Calculated properties

| compound | space group | case | method | result |
|---|---|---|---|---|
| Ge₂Si | P3m1 | - | LDA | volume per atom 21.4 Å³/atom |
| D023 ZrAl₃ | - | - | PBEsol | electronic density of states near the Fermi level (within about 0.2 eV) 0.269 states/eV per atom |
| CdZnO₂ | Pmc2₁ | +3% axial strain along [001] at fixed cross-section | LDA | elastic strain energy 6.736 meV/atom; uniaxial stress (tension positive) 5.355 GPa |
| Pt₃Cd₄ | C2/m | biaxial ε∥ = -1.5%, (001) plane | r2SCAN | density of states at the Fermi level 0.374 states/eV per atom; elastic strain energy 2.700 meV/atom; average of the two in-plane principal stresses (tension taken as positive) -1.399 GPa |
| Cs₂Ag₂CrO₄ | C2/m | - | PBE+U | volume per atom 19.8 Å³/atom |
| TaRu₃ | Pm3̄m | +1% [110] uniaxial strain | vdW-DF-C09 | calculated band gap 0.00 eV |
| Ta₂O₅ | Cmmm | biaxial ε∥ = -1.5%, (010) plane | LDA | distance from tantalum to the furthest atom in its first coordination sphere 2.203 Å; out-of-plane strain ε⊥ for the (010) orientation 0.962 % |
| GaAlP₂ | P4̄m2 | - | PBEsol | minimum optical phonon frequency ω_min at the Γ point (imaginary modes negative) 116.5 cm-1; average ε∞ 9.457; directionally averaged long-wavelength refractive index 3.075 |